formula & symmetry & system & method & remark & result \\
\hline
TiNi3 intermetallic & P2_1/m, #11 & - & PET-OMat-S (machine-learned potential) & - & shear modulus (Hill average) 76.57 GPa; Young's modulus (Hill average) 202.2 GPa; energy relative to the I4/mmm structure -3.80 meV/atom; Poisson's ratio (Hill average) 0.320; longitudinal speed of sound in a polycrystal 6.048 km/s; transverse speed of sound in a polycrystal 3.110 km/s \\
W3Au & Pm-3n & -1.6% uniaxial strain along [111] & DFT (PBEsol) & - & volume 15.8 Å³ per atom \\
Ru6Cd5P & Immm & - & hybrid DFT (HSE06) & doubtful: it includes the strain energy of another functional's geometry & formation energy 0.16 eV per atom \\
Cu5AgP (copper silver phosphide) & P4/mmm, #123 & - & DFT (PBEsol) & - & volume 13.1 Å³ per atom \\